Computed values

| formula | symmetry | method | ΔE_f [eV per atom] | lab value |
|---|---|---|---|---|
| Ba3Sc2Cr2As2O5 | #139 | r2SCAN meta-GGA | -2.51 | - |
| AgCuZrTe3 | #12 | r2SCAN meta-GGA | -0.58 | - |
| Ca2AgAl | #63 | DFT-LDA | -0.30 | - |
| HoTcAl | Imma | GGA-PBEsol | -0.42 | - |
| Y4ZrN5 | #87 | r2SCAN meta-GGA | -1.97 | - |
| In2MoO6 | P42/mnm | r2SCANh | -1.88 | - |
| In8Se | I4/mmm | r2SCAN meta-GGA | -0.05 | - |
| SnTe2 | #140 | r2SCAN+rVV10 | -0.11 | - |
| Bi2In3S7 | Cmc21 | r2SCAN+rVV10 | -0.52 | - |
| La4Ga2O9 cuspidine | - | HSE06 hybrid DFT | -3.08 | - |
| Hf2GaSb3 | #115 | r2SCAN meta-GGA | -0.51 | - |
| ErCu4Ag | #216 | r2SCAN+rVV10 | -0.26 | - |
| LaAsO4 | #14 | r2SCAN+rVV10 | -2.54 | formation enthalpy -1556.9 kJ/mol (298 K) |
| LaAg2Si2 | #139 | GGA-PBEsol | -0.54 | - |
| CrMo7S16 | P-6m2 | r2SCAN+rVV10 | -0.94 | - |
| Sc2ZrO5 | #62 | HSE06 hybrid DFT | -3.54 | - |